First-principles data

DFT (r2SCAN) predicts that W₂Cr₃Mo intermetallic (Amm2) has an average distance from Mo to its 14 nearest neighbors of 2.785 Å.